transition-state theory on ωB97M-V//r2SCAN+rVV10 run on dried amorphous SiO2, with strained, exposed Si and 1.4 free OH per nm², reaction O-H* + GeCl4 → O-GeCl3* + HCl, 1.45 nm² cell, gas at 10 Pa (remark: not checked against measurements; one patch of a glass that a learned potential made; the slab has a lower form) finished: kB T² d ln k_des/dT for the gaseous product at 250 °C = 0.18 eV, log10 k_des (k_des in s⁻¹) for the gaseous product at 250 °C = 12.7
transition-state theory on r2SCAN+rVV10 run on amorphous Al2O3 with 7.2 OH/nm², reaction C10H23OSi* + H* → C10H24OSi at a full inhibitor layer of (dimethylamino)dimethyl(octyl)silane (bound by SiMe2(nOct)(NMe2) + H* → SiC10H23* + C2H7N; 2.7 per nm²), 1.11 nm² periodic slab model (remark: this method missed its lab check on layers' densities and losses; one patch of a glass that a learned potential made; the slab has a lower form) finished: kB T² d ln k_des/dT for the gaseous product at 250 °C = 1.57 eV, log10 of the product desorption prefactor in s⁻¹ (250 °C) = 20.8, log10 k_des (k_des in s⁻¹) for the gaseous product at 250 °C = 5.7
transition-state theory on optB88-vdW//r2SCAN+rVV10 run on amorphous HfO2 with 6.7 OH/nm², reaction O-H* + MoCl5 → O-MoCl4* + HCl at a full inhibitor layer of butylphosphonic acid (bound by BuPO3H2 + OH* → PC4H10O3* + H2O; 3.3 per nm²), less one molecule per cell,, supercell area 1.19 nm², p_gas = 10 Pa (remark: not checked against measurements; a product has no bond to the surface, and might desorb; one patch of a glass that a learned potential made; the separated products may be too high; with estimated vibrations) finished: kB T² d ln k_des/dT for the gaseous product at 400 °C = 0.63 eV, log10 k_des (k_des in s⁻¹) for the gaseous product at 400 °C = 12.0